Simulation summary

Q: What does hybrid DFT (HSE06) give for Sb on N's site in wurtzite GaN (space group P63mc) (charge +2, spin 1, about C1 symmetry, nucleus: Ga with 3 N at 1.91 Å and 1 Sb at 2.55 Å, 2.55 Å from the atom with the most spin) (remark: the ground state is unsure)?
A: The ⁶⁹Ga quadrupole coupling constant is 59.3 MHz, the η is 0.04, the N↑ − N↓ in the atom's Voronoi cell is 0.071 electrons, the s-orbital spin population in the atom's PAW sphere is -0.009 electrons, the p-orbital spin population in the atom's PAW sphere is 0.022 electrons and the integrated d spin density inside the atomic PAW sphere is 0.025 electrons.